{"formula": "polar orthorhombic (Pca21) ZrO2 with Ce on 12.5% of the cation sites", "case": "(111) film at 0% biaxial strain, one quasi-random Zr28Ce4O64 cell, uniform polarization reversal through the tetragonal structure", "xc": "PBEsol", "remark": "not checked against measurements", "switching barrier E_b [meV per formula unit]": 22.9, "energy of the switched state relative to the initial state, with the dopant sites unchanged [meV per formula unit]": 2.9, "P_s = ΔP/2 along the c axis [μC/cm²]": 47.9}
{"formula": "(Ca, Hf)-codoped w-AlN with Ca on 8.33% and Hf on 8.33% of cation sites", "case": "ε = -3% (biaxial), (0001) film, Al₄₀Ca₄Hf₄N₄₈ SQS supercell, collective wurtzite-to-wurtzite inversion via the layered-hexagonal geometry", "xc": "r2SCAN", "remark": "not checked against measurements", "switching barrier E_b [meV per formula unit]": 586.4, "energy of the switched state relative to the initial state, with the dopant sites unchanged [meV per formula unit]": 18.8, "P_s = ΔP/2 along the c axis [μC/cm²]": 138.2}
{"formula": "wurtzite-structure ZnS with 16.7% of its cation sites occupied by Cd", "case": "stress-free, single Zn₄₀Cd₈S₄₈ special quasirandom structure, collective polarization reversal through the hexagonal-BN-like intermediate", "xc": "LDA", "remark": "not checked against measurements", "switching barrier E_b [meV per formula unit]": 332.4, "energy of the switched state relative to the initial state, with the dopant sites unchanged [meV per formula unit]": 0.1, "P_s = ΔP/2 along the c axis [μC/cm²]": 64.0}
{"formula": "Pca2₁ HfO₂ with 6.25% La on cation sites, compensated by vacancies on 1.56% of O sites", "case": "(001) film, -1% biaxial strain, Hf₃₀La₂O₆₃ SQS cell, homogeneous polarization switching via Pbcm with O crossing the cation planes", "xc": "r2SCAN", "remark": "not checked against measurements", "switching barrier E_b [meV per formula unit]": 160.8, "energy of the switched state relative to the initial state, with the dopant sites unchanged [meV per formula unit]": 5.7, "P_s = ΔP/2 along the c axis [μC/cm²]": 67.0}
{"formula": "(Zn, W)-codoped w-GaN with Zn on 12.5% and W on 4.17% of cation sites", "case": "cell relaxed to zero stress, single Ga₄₀Zn₆W₂N₄₈ SQS, lowest-energy polarization inversion path found with no imposed uniformity, 48 f.u.", "xc": "r2SCAN", "remark": "not checked against measurements", "switching barrier E_b [meV per formula unit]": 99.1}
{"formula": "(Mg, Ge)-codoped w-GaN with Mg on 12.5% and Ge on 12.5% of cation sites", "case": "cell relaxed to zero stress, single Ga₃₆Mg₆Ge₆N₄₈ SQS, lowest-energy polarization inversion path found with no imposed uniformity, 48 f.u.", "xc": "r2SCAN+rVV10", "remark": "not checked against measurements", "switching barrier E_b [meV per formula unit]": 104.9}
{"formula": "Ca/Nb co-substituted Pca2₁ HfO₂ (Ca on 6.25% of cation sites, Nb on 12.5% of cation sites)", "case": "cell relaxed to zero stress, single Hf₂₆Nb₄Ca₂O₆₄ SQS, lowest-energy polarization inversion path found with no imposed uniformity, 32 f.u.", "xc": "HSE06 on r2SCAN+rVV10 geometries", "remark": "not checked against measurements", "switching barrier E_b [meV per formula unit]": 39.4}
{"formula": "Pca2₁ ZrO₂ with 6.25% Lu on cation sites, compensated by vacancies on 1.56% of O sites", "case": "(001) thin film, +2% epitaxial strain, one Zr₃₀Lu₂O₆₃ SQS supercell, lowest unconstrained path found for ferroelectric switching of 32 f.u.", "xc": "LDA", "remark": "not checked against measurements; the path passes a structure below both polar states", "switching barrier E_b [meV per formula unit]": 18.1}
{"formula": "polar orthorhombic (Pca21) HfO2 with Ce on 12.5% of the cation sites", "case": "(111) film at 0% biaxial strain, one quasi-random Hf28Ce4O64 cell, uniform polarization reversal with oxygen crossing the cation planes, through Pbcm", "xc": "HSE06 on r2SCAN+rVV10 geometries", "remark": "not checked against measurements", "switching barrier E_b [meV per formula unit]": 192.2}
{"formula": "wurtzite ZnO with S on 2.08% of the anion sites", "case": "stress-free, Zn48O47S cell, lowest unconstrained path found for polarization reversal in 48 formula units", "xc": "LDA", "remark": "not checked against measurements", "switching barrier E_b [meV per formula unit]": 63.6}
{"formula": "(Na, Al)-codoped w-ZnO with Na on 25% and Al on 25% of cation sites", "case": "cell relaxed to zero stress, single Zn₂₄Na₁₂Al₁₂O₄₈ SQS, lowest-energy polarization inversion path found with no imposed uniformity, 48 f.u.", "xc": "PBEsol", "remark": "not checked against measurements", "switching barrier E_b [meV per formula unit]": 18.7}
{"formula": "polar orthorhombic (Pca21) ZrO2", "case": "(011) film at -3% biaxial strain, uniform polarization reversal through the tetragonal structure", "xc": "HSE06 on r2SCAN+rVV10 geometries", "remark": "not checked against measurements", "switching barrier E_b [meV per formula unit]": 27.4}
{"formula": "polar orthorhombic (Pca21) Hf0.5Zr0.5O2 with Y on 3.12% of the cation sites and P on 3.12% of the cation sites", "case": "stress-free, one quasi-random Hf15Zr15YPO64 cell, uniform polarization reversal with oxygen crossing the cation planes, through Pbcm", "xc": "r2SCAN+rVV10", "remark": "not checked against measurements", "switching barrier E_b [meV per formula unit]": 155.8, "energy of the switched state relative to the initial state, with the dopant sites unchanged [meV per formula unit]": 6.0, "P_s = ΔP/2 along the c axis [μC/cm²]": 74.2}
{"formula": "polar orthorhombic ZrO₂ (space group Pca2_1) with 3.12% of the cations replaced by Sc and 1.56% of the anions replaced by Cl", "case": "0 GPa, one Zr₃₁ScO₆₃Cl quasirandom supercell, spatially uniform +P to −P switching, cross-plane oxygen motion through Pbcm", "xc": "LDA", "remark": "not checked against measurements", "switching barrier E_b [meV per formula unit]": 116.6, "energy of the switched state relative to the initial state, with the dopant sites unchanged [meV per formula unit]": 0.0, "P_s = ΔP/2 along the c axis [μC/cm²]": 63.6}
{"formula": "Pca2₁ Hf₀.₂₅Zr₀.₇₅O₂ with 6.25% Ba on cation sites, compensated by vacancies on 3.12% of O sites", "case": "cell relaxed to zero stress, single Zr₂₃Hf₇Ba₂O₆₂ SQS, lowest-energy polarization inversion path found with no imposed uniformity, 32 f.u.", "xc": "HSE06 on r2SCAN+rVV10 geometries", "remark": "not checked against measurements", "switching barrier E_b [meV per formula unit]": 32.4}
{"formula": "(Zn, Ti)-codoped w-GaN with Zn on 16.7% and Ti on 16.7% of cation sites", "case": "(0001) thin film, 0% epitaxial strain, one Ga₃₂Zn₈Ti₈N₄₈ SQS supercell, lowest unconstrained path found for ferroelectric switching of 48 f.u.", "xc": "r2SCAN", "remark": "not checked against measurements", "switching barrier E_b [meV per formula unit]": 93.6}
{"formula": "wurtzite-structure AlN with 8.33% of its cation sites occupied by Y", "case": "(0001) thin film, -3% epitaxial strain, one Al₄₄Y₄N₄₈ SQS supercell, lowest unconstrained path found for ferroelectric switching of 48 f.u.", "xc": "r2SCAN+rVV10", "remark": "not checked against measurements", "switching barrier E_b [meV per formula unit]": 75.8}